First-principles data

La2Pd2Ga4SiGe [Pmn21], 2 + 2 superlattice by r²SCAN (remark: doubtful: the cells may differ in a second way, such as a distortion that only some of them made, so their differences needn't come from the stated change) => formation energy -0.78 eV/atom
Fe3 Pt1 [Pmmn, no. 59] by r²SCAN (remark: doubtful: it includes the strain energy of another functional's geometry) => formation energy 0.04 eV/atom
SrCaRh2O2 [Pmmm], 2 + 2 superlattice by optB88-vdW (remark: doubtful: it includes the strain energy of another functional's geometry) => formation energy -1.54 eV/atom
O2 Sc4 Ti1 Zr1 [P-3m1, no. 164], superlattice with a 2 + 2 repeat by TM (remark: doubtful: it includes the strain energy of another functional's geometry) => formation energy -1.51 eV/atom
Mn1 Ta2 V1 [P4/mmm, no. 123] by revTPSS (remark: doubtful: it includes the strain energy of another functional's geometry) => formation energy -0.14 eV/atom
Mo4IrRhCo2 [P4/mmm], 1 + 1 superlattice by N12 => formation energy -0.11 eV/atom
Cu3Ni3Li2 [R-3m], 2 + 2 superlattice by MACE-MPA-0 (machine-learned potential) => formation energy 0.00 eV/atom
Bi1 Ru2 Sb1 [Pmc2₁, no. 26], superlattice with a 1 + 1 repeat by TM (remark: doubtful: it includes the strain energy of another functional's geometry) => formation energy 0.06 eV/atom
ZrPdPtSiGe [C222], 2 + 2 superlattice by GGA-PBEsol => formation energy -0.75 eV/atom
C1 Hf2 [P-3m1, no. 164] by LDA (remark: doubtful: it includes the strain energy of another functional's geometry) => formation energy -0.67 eV/atom
RuO2 [Pa-3] by optB88-vdW (remark: doubtful: it includes the strain energy of another functional's geometry) => formation energy -1.33 eV/atom [lab value: RuO2 (tetragonal, P42/mnm): formation enthalpy -305 kJ/mol, or -1.054 eV/atom (298 K)]
Pt3 Ru1 Zn1 [P2/c, no. 13], superlattice with a 2 + 2 repeat by SevenNet-0 (machine-learned potential) => formation energy -0.07 eV/atom
TiNb [Pmmn] by HSE (remark: doubtful: it includes the strain energy of another functional's geometry) => formation energy 0.10 eV/atom
Ta1 W2 [Fd-3m, no. 227] by GGA-PBEsol => formation energy 0.08 eV/atom
inverse Heusler Mn2CoSi [F-43m] by GGA-PBEsol => formation energy -0.42 eV/atom
Al1 Sc1 Te3 [Pmm2, no. 25], superlattice with a 2 + 2 repeat by WC (remark: doubtful: it includes the strain energy of another functional's geometry) => formation energy -0.59 eV/atom